Calculations on tetragonal ordered K0.5Na0.5MgAs in P4mm ((100) plane strained biaxially by -1.5%) with HSE03 yield a theoretical band-gap energy of 1.56 eV.

Calculations on rhombohedral ordered ScIn0.5Ga0.5Se3 in R3 with HSEsol yield a theoretical band-gap energy of 1.61 eV.

Calculations on monoclinic ZrNbNi2 intermetallic in Pm (uniaxial ε_[010] = -3.6%, ε⊥ = 0) with r2SCAN yield a theoretical band-gap energy of 0.00 eV.

With PBE, we obtain for CrNbC2 in R-3m a theoretical band-gap energy of 0.00 eV.

With revPBE, we obtain for rhombohedral cesium barium bromide (Cs4BaBr6) in R-3c (+2.4% uniaxial deformation along [11-20]) a theoretical band-gap energy of 4.51 eV.

Calculations on monoclinic zirconium titanium tin sulfide (Zr2TiSnS8) in C2/m (C2/m ordering, 33% unlike pairs) with HSE06 yield a theoretical band-gap energy of 1.09 eV.

With HSE06@PBE, we obtain for monoclinic Lu4 O3 Te3 in Cm a theoretical band-gap energy of 1.70 eV.

Calculations on monoclinic ordered SnS0.5Te0.25Se0.25 in Pm ((001) plane strained biaxially by +1.2%) with rVV10 yield a theoretical band-gap energy of 0.66 eV.

With r2SCAN, we obtain for hexagonal Ni2In (2 GPa) a theoretical band-gap energy of 0.00 eV.

With PBE, we obtain for a sheet of MnLa2Se2Te2 a theoretical band-gap energy of 0.90 eV.

Calculations on tetragonal ordered Ta0.5Nb0.5Se4 in P422 with SCAN yield a theoretical band-gap energy of 0.00 eV.

When HgTe (zincblende, F-43m) is measured, the band gap is 0.0 eV (298 K, zero-gap, direct). With LDA, we obtain for cinnabar mercuric telluride a theoretical band-gap energy of 0.27 eV.